Computed values

formula  space group  case  method  remark  result
LaIr2B2  Fddd  interstitial H  DFT (r2SCAN)  -  binding energy (BE) of one additional H atom -0.61 eV; relaxation volume of one H interstitial 2.7 Å^3; change in total cell magnetisation on addition of one hydrogen atom 0.00 μB
HfTi2C3  Immm  point defect H_i  DFT (r2SCAN)  in a cell of 12 atoms  binding energy (BE) of one additional H atom -0.80 eV; relaxation volume of one H interstitial 2.6 Å^3
YMn2Ga5  I4/mmm  interstitial H  DFT (r2SCAN)  -  binding energy (BE) of one additional H atom -0.33 eV; relaxation volume of one H interstitial 3.7 Å^3; change in total cell magnetisation on addition of one hydrogen atom 0.06 μB
CoAl3  C2/m  point defect H_i  DFT (r2SCAN)  -  binding energy (BE) of one additional H atom -0.23 eV; relaxation volume of one H interstitial 1.8 Å^3; change in total cell magnetisation on addition of one hydrogen atom 0.00 μB
Ta5Rh  C2/m  point defect H_i  DFT (r2SCAN)  -  binding energy (BE) of one additional H atom 0.07 eV; relaxation volume of one H interstitial 2.9 Å^3; change in total cell magnetisation on addition of one hydrogen atom 0.00 μB
Mg2RhSi2  C2/m  point defect H_i  DFT (r2SCAN)  -  binding energy (BE) of one additional H atom -0.24 eV; relaxation volume of one H interstitial 2.7 Å^3; change in total cell magnetisation on addition of one hydrogen atom 0.00 μB
Ca2Zr3O8  C2/m  point defect H_i  DFT (r2SCAN)  may include the filling of a band  binding energy (BE) of one additional H atom -1.74 eV
Ga2SiTe  I-42d  point defect H_i  r2SCAN+rVV10  may include the filling of a band  binding energy (BE) of one additional H atom -1.40 eV
CaLa12Ni6  Im-3  point defect H_i  DFT (r2SCAN)  -  binding energy (BE) of one additional H atom 1.00 eV; relaxation volume of one H interstitial 8.2 Å^3; change in total cell magnetisation on addition of one hydrogen atom -2.9 μB
Ca2ZnGa3  Cm  interstitial H  DFT (r2SCAN)  -  binding energy (BE) of one additional H atom 0.01 eV; relaxation volume of one H interstitial 3.2 Å^3; change in total cell magnetisation on addition of one hydrogen atom 0.00 μB
V3SiC2  P63/mmc  point defect H_i  DFT (r2SCAN)  -  binding energy (BE) of one additional H atom -1.05 eV; relaxation volume of one H interstitial 2.3 Å^3; change in total cell magnetisation on addition of one hydrogen atom 0.32 μB
Ho2CoAl8  P4/mmm  point defect H_i  DFT (r2SCAN)  in a cell of 22 atoms  binding energy (BE) of one additional H atom -0.29 eV; relaxation volume of one H interstitial 2.2 Å^3
HoNiIn4  Cmcm  point defect H_i  DFT (r2SCAN)  4f moments left out  binding energy (BE) of one additional H atom -0.29 eV; relaxation volume of one H interstitial 4.2 Å^3; change in total cell magnetisation on addition of one hydrogen atom 0.00 μB
HoNi2Al5  Immm  point defect H_i  DFT (r2SCAN)  4f moments left out  binding energy (BE) of one additional H atom 0.00 eV; relaxation volume of one H interstitial 2.0 Å^3; change in total cell magnetisation on addition of one hydrogen atom 0.00 μB
LaMg4In2  Pnnm  point defect H_i  DFT (r2SCAN)  -  binding energy (BE) of one additional H atom -0.03 eV; relaxation volume of one H interstitial 4.7 Å^3; change in total cell magnetisation on addition of one hydrogen atom 0.00 μB
HfCoSn  P-62m  point defect H_i  DFT (r2SCAN)  -  binding energy (BE) of one additional H atom 0.35 eV; relaxation volume of one H interstitial -0.1 Å^3; change in total cell magnetisation on addition of one hydrogen atom 0.00 μB